Computed values

Crystal & Case & Theory & Remark & log10(θ) at adsorption-desorption equilibrium for the intact molecule, 250 °C, reactions ignored \\
\hline
F/NH-terminated amorphous Si$_3$N$_4$ (4.3 F nm⁻², 4.3 NH nm⁻²) & butanethiol adsorbed, 1.16 nm² cell, gas at 10 Pa & transition-state theory on rev-vdW-DF2//r2SCAN+rVV10 & not checked against measurements; one patch of a glass that a learned potential made; the slab has a lower form & -7.2 \\
clean tungsten (110) surface & dicarbonyl(methylcyclopentadienyl)(nitrosyl)molybdenum adsorbed on a full inhibitor layer of aniline (bound by aniline → C6H6N* + ½ H2; 2.0 per nm²), less one molecule per cell,, 1.48 nm² cell, gas at 10 Pa & transition-state theory on optB88-vdW//r2SCAN+rVV10 & not checked against measurements; the adsorbed molecule has taken so much charge that it has all but reacted; with estimated vibrations & 0.0 \\
methylated amorphous SiO2 (a model of SiOCH), with 2.8 Si-CH3 and 1.4 OH per nm², carrying the product of O-H* + Mo(NtBu)2(NMe2)2 → O-Mo(NtBu)2(NMe2)* + HNMe2 & H2 adsorbed, 1.45 nm² cell, gas at 10 Pa & transition-state theory on ωB97M-V//r2SCAN+rVV10 & not checked against measurements; one patch of a glass that a learned potential made; the reference surface relaxed to a lower form; the slab may have a lower form & -7.8 \\
clean ruthenium (0001) surface & HfCl4 adsorbed on a full inhibitor layer of 2,2,6,6-tetramethyl-3,5-heptanedione (enol) (bound by Hthd → C11H19O2* + ½ H2; 1.9 per nm²), 1.57 nm² cell, gas at 10 Pa & transition-state theory on rev-vdW-DF2//r2SCAN+rVV10 & not checked against measurements; with estimated vibrations & -9.5 \\
amorphous HfO$_2$ with 6.7 OH/nm² & dimethylbis(methylcyclopentadienyl)hafnium adsorbed on a full inhibitor layer of butanethiol (bound by BuSH + OH* → C4H9S* + H2O; 3.3 per nm²), less one molecule per cell,, 1.19 nm² cell, gas at 10 Pa & transition-state theory on optB88-vdW//r2SCAN+rVV10 & not checked against measurements; one patch of a glass that a learned potential made; with estimated vibrations & -4.1 \\